First-principles data

## La2YRh2 [P4/mbm]
r2SCAN results
orbital-resolved DOS at E_F for La 5d (eV⁻¹ per La atom): 0.86
orbital-resolved DOS at E_F for La 4f (eV⁻¹ per La atom): 0.10
orbital-resolved DOS at E_F for Y 4d (eV⁻¹ per Y atom): 1.07
orbital-resolved DOS at E_F for Rh 4d (eV⁻¹ per Rh atom): 0.32

## YIrCu [Imma]
r2SCAN results
interband imaginary permittivity ε″ at 0.5 eV: 48
interband imaginary permittivity ε″ at 0.75 eV: 59
interband imaginary permittivity ε″ at 1 eV: 42
interband imaginary permittivity ε″ at 1.25 eV: 26
interband imaginary permittivity ε″ at 1.5 eV: 28
interband imaginary permittivity ε″ at 2 eV: 27

## CaScNi2Ge2 [P-3m1]
r2SCAN results
elastic modulus c11: 208 GPa
elastic modulus c12: 66.0 GPa
elastic modulus c13: 41.4 GPa
elastic modulus c33: 119 GPa
elastic modulus c44: 39.2 GPa
elastic modulus c14: 9.0 GPa

## LiTlZnF4 [P21/m]
r2SCAN results
E(VB) − E(VB−1): 0.00 eV

## P4O7Se [P-1]
r2SCAN+rVV10 results
E_hull: 101 meV atom⁻¹
E_coh: 4.75 eV per atom
density: 2.79 g cm⁻³

## ScFe4Al8 [I4/mmm]
r2SCAN results
net magnetization: 0.42 T
spin polarization of the density of states at the Fermi level: -44 %

## Rh5IrZn6 [Cmmm]
r2SCAN results
σ_abs/V for a small spherical nanoparticle in water at λ = 400–700 nm: 21 μm²/μm³
σ_abs/V for a small spherical nanoparticle in water at λ = 700–1350 nm: 6.6 μm²/μm³

## Ag12GaAl6 [R-3]
r2SCAN results
V_zz at the Ga nucleus: -1.50 ×10²¹ V/m²
Ga quadrupolar asymmetry parameter η_Q: 0.00
abs(C_Q) for Ga: 6.22 MHz
Ga NQR frequency ν_NQR (highest line): 3.11 MHz
V_zz at the Al nucleus: 0.25 ×10²¹ V/m²
Al quadrupolar asymmetry parameter η_Q: 0.92